Crystal, System, Theory, Remark, Result
"α-Al2O3 (surface orientation (0001), no adsorbates)", "ordered monolayer of the carboxylic acid C8H8O2 (R-COOH → RCOO* + H*, R = benzyl, H* on a surface anion)", optB88-vdW on rev-vdW-DF2 geometries, "not checked against measurements; a small difference, which magnifies errors", "reaction energy per added molecule (on going from 2.56 to 3.41 per nm², negative if favourable) -2.5 eV"
bare (110) surface of RuO2, "ordered monolayer of the thiol C12H26S (R-SH → RS* + H*, R = dodecyl, H* on a surface anion)", BEEF-vdW on rev-vdW-DF2 geometries, "not checked against measurements; r2SCAN+rVV10's magnetism here may be an artefact; a small difference, which magnifies errors; at one density or more, without spin, though the layer may be magnetic", "reaction energy per added molecule (on going from 2.55 to 3.40 per nm², negative if favourable) -1.8 eV"
(111) face of bare gold, "ordered monolayer of the amine C18H39N (R-NH2 → RNH2*, R = octadecyl)", BEEF-vdW on rev-vdW-DF2 geometries, "not checked against measurements; without the herringbone reconstruction; a small difference, which magnifies errors; at one density or more, not every molecule is bonded to the surface", "reaction energy per added molecule (on going from 3.92 to 4.58 per nm², negative if favourable) 0.1 eV; reaction energy per added molecule (on going from 4.58 to 5.49 per nm², negative if favourable) -2.8 eV"
pristine (110) surface of rutile SnO2, "ordered monolayer of the carboxylic acid C12H24O2 (R-COOH → RCOO* + H*, R = undecyl, H* on a surface anion)", r2SCAN+rVV10 on rev-vdW-DF2 geometries, "not checked against measurements; sensitive to the slab's thickness; a small difference, which magnifies errors; at one density or more, not every molecule is bonded to the surface; at one density or more, protons moved, so the layer isn't quite the equation's product", "reaction energy per added molecule (on going from 3.11 to 4.66 per nm², negative if favourable) -1.8 eV"
"bare tetragonal SrTiO3(001), SrO-ended", "ordered monolayer of the thiol C8H18S (R-SH → RS* + H*, R = octyl, H* on a surface anion)", BEEF-vdW on rev-vdW-DF2 geometries, "not checked against measurements; a small difference, which magnifies errors; at one density or more, protons moved, so the layer isn't quite the equation's product", "reaction energy per added molecule (on going from 3.30 to 4.95 per nm², negative if favourable) -0.9 eV"
(0001) face of bare ruthenium, "ordered monolayer of the carboxylic acid C7H5F9O2 (R-COOH → RCOO* + ½ H2, R = 1H,1H,2H,2H-perfluorohexyl)", r2SCAN+rVV10 on rev-vdW-DF2 geometries, "not checked against measurements; a small difference, which magnifies errors", "reaction energy per added molecule (on going from 2.27 to 2.65 per nm², negative if favourable) -2.2 eV; reaction energy per added molecule (on going from 2.65 to 3.17 per nm², negative if favourable) -2.0 eV"
pristine (010) surface of β-Ga2O3, "ordered monolayer of the sulfonic acid C10H5F17O3S (R-SO3H → RSO3* + H*, R = 1H,1H,2H,2H-perfluorodecyl, H* on a surface anion)", optB88-vdW on rev-vdW-DF2 geometries, "not checked against measurements; the uncoated surface has a lower, rebuilt form; a small difference, which magnifies errors", "reaction energy per added molecule (on going from 1.46 to 2.91 per nm², negative if favourable) -3.6 eV"
pristine (10-10) surface of wurtzite ZnO, "ordered monolayer of the alcohol C10H5F17O (R-OH → RO* + H*, R = 1H,1H,2H,2H-perfluorodecyl, H* on a surface anion)", BEEF-vdW on rev-vdW-DF2 geometries, "not checked against measurements; a small difference, which magnifies errors; at one density or more, protons moved, so the layer isn't quite the equation's product", "reaction energy per added molecule (on going from 1.99 to 2.39 per nm², negative if favourable) -1.5 eV; reaction energy per added molecule (on going from 2.39 to 2.98 per nm², negative if favourable) -2.1 eV"